First-principles data

LiCr2RuO6 (R3); r²SCAN; formation energy: -1.94 eV/atom
ScAlCO (P63mc); r²SCAN; formation energy: -1.93 eV/atom
Cs5GdS4 (P21212); GGA-PBE; formation energy: -1.32 eV/atom
Zr2TaTe2 (I4/mmm); r2SCAN+rVV10; formation energy: -0.71 eV/atom